{"compound": "HgZnTe2", "space_group": "#26", "method": "r²SCAN+rVV10", "distance between the nearest zinc and tellurium atoms [Å]": 2.63, "distance between the nearest mercury and tellurium atoms [Å]": 2.81}